First-principles data

Within DFT (PBEsol), Ag₅Cl₃I₂ (#71) (+3% biaxial strain in the (001) plane, other dimensions held) is found to have a direction-averaged in-plane stress σip (positive for tension) of 2.873 GPa.
Within DFT (r2SCAN), Hf₂ZrTiO₈ (#111) (+1.2% biaxial strain in the (001) plane) is found to have a direction-averaged in-plane stress σip (positive for tension) of 5.390 GPa.
Within DFT (PBEsol), willemite-II Si₃N₄ (#220) (+2.4% biaxial strain in the (111) plane, other dimensions held) is found to have a direction-averaged in-plane stress σip (positive for tension) of 14.46 GPa.
Ge₂HfN₄ (#6) (+3% biaxial strain in the (010) plane) was studied in DFT (PBEsol), where its direction-averaged in-plane stress σip (positive for tension) equals 9.004 GPa.
Within DFT (PBE), Ge2N2O (Cmc21) (+2% biaxial strain in the (100) plane, other dimensions held) is found to have a direction-averaged in-plane stress σip (positive for tension) of 4.256 GPa.
Within DFT (PBE), BaPbSn₂O₆ (#25) (+2% biaxial strain in the (100) plane) is found to have a direction-averaged in-plane stress σip (positive for tension) of 4.434 GPa.
baddeleyite-type HfO₂ (+3% biaxial strain in the (001) plane) was studied in DFT (PBEsol), where its direction-averaged in-plane stress σip (positive for tension) equals 11.90 GPa.
Ba₂SrPbO (#123) (+3.6% biaxial strain in the (001) plane) was studied in DFT (PBEsol), where its direction-averaged in-plane stress σip (positive for tension) equals 2.255 GPa.
M-type LuTaO4 (C2/c) (-1.5% biaxial strain in the (010) plane) was studied in DFT (PBE), where its direction-averaged in-plane stress σip (positive for tension) equals -5.933 GPa.
LuGaO₃ (#156) (-3.6% biaxial strain in the (0001) plane, other dimensions held) was studied in DFT (PBEsol) (remark: doubtful), where its direction-averaged in-plane stress σip (positive for tension) equals -18.02 GPa.
Within DFT (PBEsol), Hf3ZrO8 (P1) (+1.5% biaxial strain in the (001) plane, other dimensions held) is found to have a direction-averaged in-plane stress σip (positive for tension) of 7.788 GPa.
SiGe₅N₈ (#6) (-3% biaxial strain in the (010) plane) was studied in DFT (PBEsol), where its direction-averaged in-plane stress σip (positive for tension) equals -13.29 GPa.
ZnCNi3 (Pm-3m) (+3% biaxial strain in the (001) plane, other dimensions held) was studied in DFT (PBE) (remark: doubtful), where its direction-averaged in-plane stress σip (positive for tension) equals 11.70 GPa.
Within DFT (PBEsol), BaSrZr2O6 (P4/mmm) (-2% biaxial strain in the (001) plane) is found to have a direction-averaged in-plane stress σip (positive for tension) of -8.356 GPa.
Within DFT (PBEsol), Sn₅SiGe₆ (#156) (+1% biaxial strain in the (11-20) plane) is found to have a direction-averaged in-plane stress σip (positive for tension) of 0.966 GPa.
Pb₃Sn₃S₅Se (#8) (-3% biaxial strain in the (001) plane) was studied in DFT (PBEsol), where its direction-averaged in-plane stress σip (positive for tension) equals -2.623 GPa.